According to r²SCAN, ordered CuTe0.5Se0.5S (Cmc2_1) has a field gradient Vzz (Cu) of 4.53 ×10²¹ V/m², a field gradient's asymmetry (Cu) of 0.25, a quadrupole coupling size (Cu) of 24.1 MHz, a highest NQR line (Cu) of 12.2 MHz, a field gradient Vzz (Te) of -37.6 ×10²¹ V/m² and a field gradient's asymmetry (Te) of 0.40. According to r²SCAN, AlTi2 (Cmcm) has a field gradient Vzz (Al) of 2.13 ×10²¹ V/m², a field gradient's asymmetry (Al) of 0.05, a quadrupole coupling size (Al) of 7.56 MHz and a highest NQR line (Al) of 2.27 MHz. According to r²SCAN, HfPd4Al3 (R-3m) has a field gradient Vzz (Hf) of -3.69 ×10²¹ V/m², a field gradient's asymmetry (Hf) of 0.00, a quadrupole coupling size (Hf) of 301 MHz and a highest NQR line (Hf) of 64.5 MHz. At the r²SCAN+rVV10 level, CNS3BrAsF6 (P-1) shows a field gradient Vzz (N) of -6.57 ×10²¹ V/m², a field gradient's asymmetry (N) of 0.69, a quadrupole coupling size (N) of 3.25 MHz, a highest NQR line (N) of 3.00 MHz, a field gradient Vzz (Br) of 87.3 ×10²¹ V/m² and a field gradient's asymmetry (Br) of 0.14. At the r²SCAN level, CoSbSe (Pmn2_1) shows a field gradient Vzz (Co) of -1.34 ×10²¹ V/m², a field gradient's asymmetry (Co) of 0.90, a quadrupole coupling size (Co) of 13.6 MHz, a highest NQR line (Co) of 2.66 MHz, a field gradient Vzz (Sb) of 36.0 ×10²¹ V/m² and a field gradient's asymmetry (Sb) of 0.18. At the r²SCAN level, Y5Ir2Ge (I4/mcm) shows a field gradient Vzz (Ge) of -1.07 ×10²¹ V/m², a field gradient's asymmetry (Ge) of 0.00, a quadrupole coupling size (Ge) of 5.09 MHz and a highest NQR line (Ge) of 0.848 MHz. According to r²SCAN+rVV10, C12H10Cl2HgN4O2 (P2/c) has a field gradient Vzz (O) of -14.4 ×10²¹ V/m², a field gradient's asymmetry (O) of 0.40, a quadrupole coupling size (O) of 8.88 MHz, a highest NQR line (O) of 2.59 MHz, a field gradient Vzz (Cl) of 20.2 ×10²¹ V/m² and a field gradient's asymmetry (Cl) of 0.06. At the r²SCAN+rVV10 level, ReF7 (P-1) shows a field gradient Vzz (Re) of 17.0 ×10²¹ V/m², a field gradient's asymmetry (Re) of 0.59, a quadrupole coupling size (Re) of 798 MHz and a highest NQR line (Re) of 226 MHz. According to r²SCAN, CuRhSr6 (P-31c) has a field gradient Vzz (Sr) of -5.43 ×10²¹ V/m², a field gradient's asymmetry (Sr) of 0.19, a quadrupole coupling size (Sr) of 40.0 MHz, a highest NQR line (Sr) of 6.65 MHz, a field gradient Vzz (Rh) of 0.77 ×10²¹ V/m² and a field gradient's asymmetry (Rh) of 0.00. According to r²SCAN, Sc2MgTiN (P4/mmm) has a field gradient Vzz (N) of -0.74 ×10²¹ V/m², a field gradient's asymmetry (N) of 0.00, a quadrupole coupling size (N) of 0.368 MHz and a highest NQR line (N) of 0.276 MHz. According to r²SCAN, Zn2LiKO3 (P4_2/mnm) has a field gradient Vzz (K) of -0.61 ×10²¹ V/m², a field gradient's asymmetry (K) of 0.34, a quadrupole coupling size (K) of 0.895 MHz, a highest NQR line (K) of 0.456 MHz, a field gradient Vzz (Li) of 0.147 ×10²¹ V/m² and a field gradient's asymmetry (Li) of 0.54. At the r²SCAN level, Ta5Si (Cmmm) shows a field gradient Vzz (Si) of 0.86 ×10²¹ V/m² and a field gradient's asymmetry (Si) of 0.19. According to r²SCAN+rVV10, RbAu2PS4 (I222) has a field gradient Vzz (Rb) of 2.17 ×10²¹ V/m², a field gradient's asymmetry (Rb) of 0.80, a quadrupole coupling size (Rb) of 7.01 MHz, a highest NQR line (Rb) of 3.86 MHz, a field gradient Vzz (P) of -0.67 ×10²¹ V/m² and a field gradient's asymmetry (P) of 0.02. According to r²SCAN, BiMg3 (I4/mmm) has a field gradient Vzz (Bi) of 23.9 ×10²¹ V/m², a field gradient's asymmetry (Bi) of 0.00, a quadrupole coupling size (Bi) of 244 MHz and a highest NQR line (Bi) of 40.6 MHz. According to r²SCAN, PbMgNa2 (P6_3/mmc) has a field gradient Vzz (Na) of -0.33 ×10²¹ V/m², a field gradient's asymmetry (Na) of 0.00, a quadrupole coupling size (Na) of 0.835 MHz, a highest NQR line (Na) of 0.418 MHz, a field gradient Vzz (Mg) of 2.61 ×10²¹ V/m² and a field gradient's asymmetry (Mg) of 0.00. According to r²SCAN+rVV10, NpTlK2S4 (P2/m) has a field gradient Vzz (Tl) of -5.95 ×10²¹ V/m² and a field gradient's asymmetry (Tl) of 0.45.